DFT results

| Compound | Symmetry | Method | Bulk modulus [GPa] |
|---|---|---|---|
| orthorhombic Ga2 Ni1 Sc1 | Cmcm | r²SCAN | 119 |
| ZnF3 | Pm-3m | r²SCAN | 94 |
| monoclinic Mn2 O7 Sr4 | P2$_1$/c | r²SCAN+U | 106 |
| BaPtO3 | P63cm | r²SCAN | 78 |
| monoclinic C1 Cr2 Si2 Y2 | C2/m | r²SCAN | 105 |
| tetragonal ordered RhIn$_{0.8}$Ga$_{0.2}$ | P4/mmm | r²SCAN | 178 |
| orthorhombic Ca1 Co2 Ga5 | Immm | r²SCAN | 80 |
| rhombohedral La1 Pt1 Rh2 | R$\bar{3}$m | r²SCAN | 165 |
| tetragonal Au3 Si1 Sr1 | I4mm | r²SCAN | 91 |
| tetragonal Ag2 Al1 B1 S4 | I$\bar{4}$ | r²SCAN | 83 |
| Hf3Fe8Sn | R3m | r²SCAN | 157 |
| triclinic Cu1 O8 Tc2 | P$\bar{1}$ | r²SCAN+rVV10 | 25 |
| monoclinic K3 Ni2 O4 | P2$_1$/m | r²SCAN+U | 48 |
| tetragonal Cr1 Ta2 | I4/mmm | r²SCAN | 210 |
| hexagonal Ge1 Mn1 Nb1 | P$\bar{6}$2m | r²SCAN | 153 |
| tetragonal Co1 K1 O2 | P4/nmm | r²SCAN+U | 76 |